Within HSE06 + SOC, electrons in AgAlSnSe4 (I-4) is found to have a Seebeck coefficient at 900 K and a carrier concentration of 1e+18 cm⁻³ of -463 μV K⁻¹, a Seebeck coefficient at 900 K and a carrier concentration of 1e+19 cm⁻³ of -273 μV K⁻¹ and a Seebeck coefficient at 900 K and a carrier concentration of 1e+20 cm⁻³ of -135 μV K⁻¹.